## orthorhombic CaCuZn (Pnma, #62)
r²SCAN results
reflectance at a wavelength of 450 nm: 66 %
reflectance at a wavelength of 550 nm: 70 %
reflectance at a wavelength of 633 nm: 68 %
reflectance at a wavelength of 650 nm: 67 %

## monoclinic Pd₅Sb (C2/m, #12)
r²SCAN results
reflectance at a wavelength of 450 nm: 58 %
reflectance at a wavelength of 550 nm: 62 %
reflectance at a wavelength of 633 nm: 65 %
reflectance at a wavelength of 650 nm: 65 %

## Ba2RhGa (R3m)
r2SCAN+rVV10 results
reflectance at a wavelength of 450 nm: 45 %
reflectance at a wavelength of 550 nm: 53 %
reflectance at a wavelength of 633 nm: 45 %
reflectance at a wavelength of 650 nm: 46 %

## orthorhombic La₃InSe₂ (Immm, #71)
r2SCAN+rVV10 results
reflectance at a wavelength of 450 nm: 30 %
reflectance at a wavelength of 550 nm: 35 %
reflectance at a wavelength of 633 nm: 42 %
reflectance at a wavelength of 650 nm: 43 %

## orthorhombic ScCoSi₂ (Immm, #71)
r²SCAN results
reflectance at a wavelength of 450 nm: 46 %
reflectance at a wavelength of 550 nm: 43 %
reflectance at a wavelength of 633 nm: 44 %
reflectance at a wavelength of 650 nm: 45 %

## TiAsS (Immm)
r²SCAN results
reflectance at a wavelength of 450 nm: 54 %
reflectance at a wavelength of 550 nm: 50 %
reflectance at a wavelength of 633 nm: 52 %
reflectance at a wavelength of 650 nm: 52 %

## monoclinic CaAu₂BiSb (P2₁/m, #11)
r2SCAN+rVV10 results
reflectance at a wavelength of 450 nm: 53 %
reflectance at a wavelength of 550 nm: 55 %
reflectance at a wavelength of 633 nm: 54 %
reflectance at a wavelength of 650 nm: 54 %

## ThZnGe2 (I4/mmm)
r²SCAN results
reflectance at a wavelength of 450 nm: 57 %
reflectance at a wavelength of 550 nm: 52 %
reflectance at a wavelength of 633 nm: 48 %
reflectance at a wavelength of 650 nm: 48 %

## orthorhombic Y₂MgRh₂ (Immm, #71)
r²SCAN results
reflectance at a wavelength of 450 nm: 47 %
reflectance at a wavelength of 550 nm: 47 %
reflectance at a wavelength of 633 nm: 51 %
reflectance at a wavelength of 650 nm: 51 %

## orthorhombic CuAu₂Zn₃ (Cmmm, #65)
r²SCAN results
reflectance at a wavelength of 450 nm: 63 %
reflectance at a wavelength of 550 nm: 72 %
reflectance at a wavelength of 633 nm: 76 %
reflectance at a wavelength of 650 nm: 77 %

## Sr4Zn3Si (Pmm2)
r²SCAN results
reflectance at a wavelength of 450 nm: 43 %
reflectance at a wavelength of 550 nm: 45 %
reflectance at a wavelength of 633 nm: 52 %
reflectance at a wavelength of 650 nm: 53 %

## tetragonal ScMnRu₂ (P4/mmm, #123)
r²SCAN results
reflectance at a wavelength of 450 nm: 50 %
reflectance at a wavelength of 550 nm: 50 %
reflectance at a wavelength of 633 nm: 54 %
reflectance at a wavelength of 650 nm: 56 %

## SrMg3Cu2 (P6/mmm)
r²SCAN results
reflectance at a wavelength of 450 nm: 70 %
reflectance at a wavelength of 550 nm: 79 %
reflectance at a wavelength of 633 nm: 78 %
reflectance at a wavelength of 650 nm: 79 %

## Ni2RhPtGe2 (P4mm)
r²SCAN results
reflectance at a wavelength of 450 nm: 47 %
reflectance at a wavelength of 550 nm: 52 %
reflectance at a wavelength of 633 nm: 54 %
reflectance at a wavelength of 650 nm: 54 %

## tetragonal Ba₂Pd₃AuSn₄ (P4̄m2, #115)
r²SCAN results
reflectance at a wavelength of 450 nm: 39 %
reflectance at a wavelength of 550 nm: 62 %
reflectance at a wavelength of 633 nm: 66 %
reflectance at a wavelength of 650 nm: 66 %

## monoclinic Ba₂Ir₂Al₃ (C2/m, #12)
r²SCAN results
reflectance at a wavelength of 450 nm: 42 %
reflectance at a wavelength of 550 nm: 48 %
reflectance at a wavelength of 633 nm: 51 %
reflectance at a wavelength of 650 nm: 51 %